Ga5As3Te3 (Pmm2), neutral vacant tellurium site (VTe) (3-fold site), 66-atom supercell, referenced to the pure elements by PBEsol -> formation energy 2.03 eV